Computed values

rev-vdW-DF2 run on low-cristobalite SiO2(101) (single-silanol coverage: 4.9 nm⁻²), band of the symmetric C-H stretch of CH3 bonded to O (3 modes per cell) at the reacting site after the step Hf-O-H* + Ti(OMe)4 → Hf-O-Ti(OMe)3* + MeOH (earlier: HfCl4 binds at O-H and loses Cl as HCl, then H2O replaces the grafted group's Cl with OH, releasing HCl (three times)), 1.6 nm² supercell (remark: such values missed their lab check in r2SCAN+rVV10; the product may have lower forms) finished: intensity-weighted ⟨ν̃_harm⟩ = 2913 cm^-1